Simulation summary

crystal & case & theory & remark & result \\
\hline
polar orthorhombic (Pca21) Hf0.5Zr0.5O2 with Gd on 12.5% of the cation sites and compensating vacancies on 3.12% of the O sites & (111) film at +2% biaxial strain, one quasi-random Hf14Zr14Gd4O62 cell, uniform polarization reversal with oxygen crossing the cation planes, through Pbcm & HSE06 on r²SCAN+rVV10 geometries & not checked against measurements; the polar phase is strongly distorted & polarisation switching barrier 202.9 meV per formula unit \\
polar orthorhombic (Pca21) ZrO$_2$ with S on 3.12% of the anion sites & stress-free, Zr32O62S2 cell, uniform polarization reversal with oxygen crossing the cation planes, through Pbcm & GGA-PBEsol & not checked against measurements & polarisation switching barrier 92.7 meV per formula unit; energy offset of the reversed-polarization state from the starting state, without dopant migration 0.1 meV per formula unit; half the switched polarization along c 58.4 μC/cm² \\
wurtzite AlN alloyed with Ca and Zr at 16.7% and 16.7% of the cation sites, respectively & (0001) film at +3% biaxial strain, one quasi-random Al32Ca8Zr8N48 cell, uniform polarization reversal through the layered hexagonal structure & HSE06 on r²SCAN+rVV10 geometries & not checked against measurements & polarisation switching barrier 151.7 meV per formula unit \\
wurtzite ZnO with Zr on 4.17% of the cation sites and compensating vacancies on 4.17% of the cation sites & stress-free, one quasi-random Zn44Zr2O48 cell, lowest unconstrained path found for polarization reversal in 48 formula units & HSE06 on r²SCAN+rVV10 geometries & not checked against measurements & polarisation switching barrier 53.2 meV per formula unit \\
polar orthorhombic (Pca21) ZrO2 with Tb on 6.25% of the cation sites and compensating vacancies on 1.56% of the O sites & stress-free, one quasi-random Zr30Tb2O63 cell, uniform polarization reversal with oxygen crossing the cation planes, through Pbcm & LDA & not checked against measurements & polarisation switching barrier 143.5 meV per formula unit; energy offset of the reversed-polarization state from the starting state, without dopant migration 14.1 meV per formula unit; half the switched polarization along c 67.9 μC/cm² \\
polar orthorhombic (Pca21) HfO$_2$ with Mg on 6.25% of the cation sites and Mo on 6.25% of the cation sites & stress-free, one quasi-random Hf28Mg2Mo2O64 cell, uniform polarization reversal with oxygen crossing the cation planes, through Pbcm & LDA & not checked against measurements & polarisation switching barrier 142.5 meV per formula unit; energy offset of the reversed-polarization state from the starting state, without dopant migration 2.8 meV per formula unit; half the switched polarization along c 68.1 μC/cm² \\
wurtzite AlN alloyed with Mg and Ti at 8.33% and 8.33% of the cation sites, respectively & (0001) film at -1% biaxial strain, one quasi-random Al40Mg4Ti4N48 cell, uniform polarization reversal through the layered hexagonal structure & GGA-PBEsol & not checked against measurements & polarisation switching barrier 357.2 meV per formula unit; energy offset of the reversed-polarization state from the starting state, without dopant migration 5.5 meV per formula unit; half the switched polarization along c 133.1 μC/cm² \\
polar orthorhombic HfO$_2$ (space group Pca2_1) with 6.25% of the cations replaced by Sc and 3.12% of the anions replaced by H & stress-free, one quasi-random Hf30Sc2O62H2 cell, uniform polarization reversal with oxygen crossing the cation planes, through Pbcm & r²SCAN & not checked against measurements & polarisation switching barrier 169.9 meV per formula unit; energy offset of the reversed-polarization state from the starting state, without dopant migration -0.1 meV per formula unit; half the switched polarization along c 67.9 μC/cm² \\
wurtzite Al$_{0.75}$Sc$_{0.25}$N alloyed with Mg and Si at 8.33% and 8.33% of the cation sites, respectively & stress-free, one quasi-random Al28Sc12Si4Mg4N48 cell, lowest unconstrained path found for polarization reversal in 48 formula units & LDA & not checked against measurements & polarisation switching barrier 61.2 meV per formula unit \\
wurtzite GaN with Mg on 16.7% of the cation sites and Hf on 16.7% of the cation sites & (0001) film at +2% biaxial strain, one quasi-random Ga32Mg8Hf8N48 cell, uniform polarization reversal through the layered hexagonal structure & LDA & not checked against measurements & polarisation switching barrier 237.2 meV per formula unit; energy offset of the reversed-polarization state from the starting state, without dopant migration -1.2 meV per formula unit; half the switched polarization along c 112.1 μC/cm² \\
polar Pca2₁ ZrO$_2$ containing Zn on 3.12% of cation sites together with compensating O-site vacancies on 1.56% of O sites & (001) film at +2% biaxial strain, one quasi-random Zr31ZnO63 cell, uniform polarization reversal with the polar and spacer layers swapping roles & r²SCAN+rVV10 & not checked against measurements; the path passes a structure below both polar states & polarisation switching barrier 17.9 meV per formula unit \\
polar orthorhombic (Pca21) HfO2 with In on 6.25% of the cation sites and compensating vacancies on 1.56% of the O sites & (001) film at 0% biaxial strain, one quasi-random Hf30In2O63 cell, uniform polarization reversal with the polar and spacer layers swapping roles & r²SCAN+rVV10 & not checked against measurements & polarisation switching barrier 69.3 meV per formula unit; energy offset of the reversed-polarization state from the starting state, without dopant migration 7.8 meV per formula unit; half the switched polarization along c 50.3 μC/cm² \\
wurtzite ZnO with scandium substituted on 8.33% of cation sites and a compensating cation-vacancy concentration of 4.17% of cation sites & stress-free, one quasi-random Zn42Sc4O48 cell, uniform polarization reversal through the layered hexagonal structure & GGA-PBEsol & not checked against measurements & polarisation switching barrier 66.4 meV per formula unit; energy offset of the reversed-polarization state from the starting state, without dopant migration -4.9 meV per formula unit \\
polar Pca2₁ Hf$_{0.5}$Zr$_{0.5}$O$_2$ containing Y on 12.5% of cation sites together with compensating O-site vacancies on 3.12% of O sites & (111) film at 0% biaxial strain, one quasi-random Hf14Zr14Y4O62 cell, lowest unconstrained path found for polarization reversal in 32 formula units & r²SCAN+rVV10 & not checked against measurements & polarisation switching barrier 62.7 meV per formula unit \\
wurtzite GaN alloyed with Zn and Si at 8.33% and 8.33% of the cation sites, respectively & (0001) film at 0% biaxial strain, one quasi-random Ga40Zn4Si4N48 cell, lowest unconstrained path found for polarization reversal in 48 formula units & HSE06 on r²SCAN+rVV10 geometries & not checked against measurements & polarisation switching barrier 100.0 meV per formula unit \\
wurtzite Al0.67Sc0.33N with Y on 16.7% of the cation sites & (0001) film at +3% biaxial strain, one quasi-random Al24Sc16Y8N48 cell, uniform polarization reversal through the layered hexagonal structure & r²SCAN+rVV10 & not checked against measurements & polarisation switching barrier 65.5 meV per formula unit; energy offset of the reversed-polarization state from the starting state, without dopant migration 1.2 meV per formula unit \\